r2SCAN predicts that interstitial C in Ni4GeSi in P-6 has a C binding energy (one added atom) of -3.03 eV, a partial atomic volume of a single added C atom of 8.1 Å3 and a M_tot(host cell + one C atom) − M_tot(host cell) of 0.00 Bohr magnetons.